{"formula": "ZrNiGe", "sg": "#189", "xc": "r²SCAN+rVV10", "total magnetic moment per atom [Bohr magnetons per atom]": 0.0}